SrGa2SnO6 (R-3) was studied in r2SCAN, where its enthalpy of formation equals -2.2 eV per atom.

Within r²SCAN+rVV10, CsScGe2Br8 (P-3) is found to have an enthalpy of formation of -1.3 eV per atom.

C24H16Cl4I2N4O4Ru2 (P-1) was studied in r²SCAN+rVV10, where its shortest H–C distance equals 1.08 angstrom, its shortest C–O distance equals 1.15 angstrom, its shortest N–C distance equals 1.34 angstrom, its shortest Ru–C distance equals 1.86 angstrom, its shortest Ru–Cl distance equals 2.39 angstrom and its shortest I–I bond length equals 2.77 angstrom.

CeIr2Si2 (I4/mmm) was studied in r2SCAN, where its average Bader volume of Ce equals 18.7 Å^3, its average Bader volume of Ir equals 20.9 Å^3 and its average Bader volume of Si equals 12.2 Å^3.

Ti4Ru5Si (P4/mmm) was studied in r2SCAN, where its shortest Ru–Si distance equals 2.57 angstrom and its shortest Ti–Ru distance equals 2.64 angstrom.

Within r²SCAN+rVV10, BaCoZnP (P4/nmm) is found to have an average Bader volume of Ba of 27.8 Å^3, an average Bader volume of Co of 11.6 Å^3, an average Bader volume of Zn of 25.8 Å^3 and an average Bader volume of P of 20.6 Å^3.

Within HSE06, CaIr2Sn2 (P4/nmm) is found to have a computed E_gap of 0.0 eV.

VWSi4 (C2/m) was studied in r2SCAN, where its ρ × λ (worst axis) equals 25.6 ×10⁻¹⁶ Ω m².